Calculated properties

formula; case; theory; remark; result
Si vacancy with added 4 H near the interface of nitrided SiO2 on 4H-SiC(11-20); site 2.2 Å into 4H-SiC from slab interface 1; r²SCAN; "one site in one model; this method missed its lab check"; "C-H bond length (charge state 0) 1.082 Å; harmonic C-H stretch wavenumber (charge state 0) 3177 cm-1; anharmonic C-H stretch wavenumber (charge state 0) 3059 cm-1; harmonic C-D stretch wavenumber (charge state 0) 2332 cm-1; anharmonic C-D stretch wavenumber (charge state 0) 2269 cm-1"
gaseous OAc⁻; singlet, anion of: the neutral radical of the acetato ligand; ωB97X-D3(BJ); -; "C-H bond length 1.093 Å; C-C distance 1.555 Å; C-O bond length 1.253 Å"
gaseous triazole⁺; doublet, cation of: 1,2,4-triazole; ωB97X-D3(BJ); -; "C-H bond length 1.083 Å; shortest C-N bond length 1.319 Å; longest C-N bond length 1.424 Å; N-H bond length 1.019 Å; N-N bond length 1.276 Å"
gaseous furan; -; ωB97X-D3(BJ); -; "C-H bond length 1.079 Å; shortest C-C bond length 1.353 Å; longest C-C bond length 1.437 Å; C-O bond length 1.359 Å"